Simulation summary

Al$_{2}$Ge$_{4}$O$_{11}$ (P-1) | HSE06@PBE | theoretical direct band gap: 4.206 eV
HfTiSnSiO$_{8}$ (Pmmm) | PBE+U | theoretical direct band gap: 1.750 eV